monoclinic (P21/c) ZrO2 with Ge on 3.12% of the cation sites and Ti on 3.12% of the cation sites, stress-free, one quasi-random Zr30GeTiO64 cell / HSE06 / mean static dielectric constant at fixed strain 20.2 / smallest principal component of the clamped static dielectric tensor 16.9 / intermediate principal static dielectric constant at constant strain 20.5 / maximum principal value of the clamped static dielectric tensor (constant strain) 23.1
monoclinic (P21/c) Hf0.5Zr0.5O2 with Mo on 12.5% of the cation sites and compensating vacancies on 6.25% of the cation sites, stress-free, one quasi-random Zr14Hf12Mo4O64 cell / PBEsol / mean static dielectric constant at fixed strain 21.8 / smallest principal component of the clamped static dielectric tensor 17.4 / intermediate principal static dielectric constant at constant strain 23.7 / maximum principal value of the clamped static dielectric tensor (constant strain) 24.4
vacancy-compensated Gd-doped Hf₀.₅Zr₀.₅O₂ (monoclinic, P21/c) with 6.25% Gd on cation sites and 1.56% vacancies on O sites, polar-phase (001) in-plane lattice, ε_∥ = +3%, this phase in its lowest-energy epitaxial orientation, single quasirandom Hf₁₅Zr₁₅Gd₂O₆₃ supercell / PBEsol (remark: not checked against measurements) / mean static dielectric constant at fixed strain 19.6 / clamped static ε_⊥ with the long axis and the twofold axis in-plane 21.4 / average ion-clamped dielectric constant ε_∞ 5.03 / smallest principal component of the clamped static dielectric tensor 17.1 / intermediate principal static dielectric constant at constant strain 20.3 / maximum principal value of the clamped static dielectric tensor (constant strain) 21.4
m-Hf₀.₅Zr₀.₅O₂ (space group P21/c) with uncompensated oxygen vacancies at 1.56% of oxygen sites, polar-phase (001) in-plane lattice, ε_∥ = +2%, this phase in its lowest-energy epitaxial orientation, single quasirandom Hf₁₆Zr₁₆O₆₃ supercell / r2SCAN+rVV10 (remark: not checked against measurements) / mean static dielectric constant at fixed strain 18.3 / clamped static ε_⊥ with the long axis and the twofold axis in-plane 21.0 / average ion-clamped dielectric constant ε_∞ 4.87 / smallest principal component of the clamped static dielectric tensor 15.3 / intermediate principal static dielectric constant at constant strain 18.6 / maximum principal value of the clamped static dielectric tensor (constant strain) 21.1